| compound | symmetry | system | functional | remark | lowest resonance frequency in phonon scattering from the phase shifts, including broad resonances [THz] |
|---|---|---|---|---|---|
| monoclinic HfO$_2$ | P2$_1$/c | interstitial Ni atom, q = +2 | HSE06 (partly with r²SCAN force constants) + T-matrix | not checked against measurements; the defect's scattering is probably a little low; a charged defect's resonance can depend on the cell's size; the host's anharmonic force constants fit less well than usual | 4.7 |
| rock salt MgO | - | Fe on the Mg site, q = +1, 5 unpaired spins | r²SCAN + T-matrix | not checked against measurements; the defect's scattering is probably a little low; a charged defect's resonance can depend on the cell's size; leaves out scattering by the defect's spin or reorientation | 6.5 |
| 4H-SiC | - | interstitial Ni atom, 4H, neutral charge state | HSE06 (partly with r²SCAN force constants) + T-matrix | not checked against measurements; from a small supercell, whose images affect the defect strongly | 4.9 |
| beta-Ga2O3 | C2/m | Cr on Ga's site, octahedral Ga site, charge +1, 2 unpaired electrons | r²SCAN + T-matrix | not checked against measurements; the defect's scattering is probably a little low; a charged defect's resonance can depend on the cell's size; leaves out scattering by the defect's spin or reorientation; the change in the bonds probably reaches beyond the atoms calculated | 3.4 |
| wurtzite AlN | - | Mo on the Al site, q = +1, 2 unpaired spins | HSE06 (partly with r²SCAN force constants) + T-matrix | not checked against measurements; the defect's scattering is probably a little low; a charged defect's resonance can depend on the cell's size; leaves out scattering by the defect's spin or reorientation | 3.1 |
| zinc blende AlP | F-43m | Na on the Al site, q = -2 | PBEsol (partly with r²SCAN force constants) + T-matrix | not checked against measurements; the defect's scattering is probably a little low; a charged defect's resonance can depend on the cell's size | 2.1 |
| ZnInGaO$_4$ | R3m | Y on the Ga site, ordered approximant, zero net defect charge | PBEsol (partly with r²SCAN force constants) + T-matrix | not checked against measurements; the real, disordered material conducts heat much less well | 2.4 |
| cubic BAs | F-43m | Y on the B site, neutral, Y relaxed off-center, resembling a vacancy-interstitial pair | HSE06 (partly with r²SCAN force constants) + T-matrix | not checked against measurements; from a small supercell, whose images affect the defect strongly | 2.7 |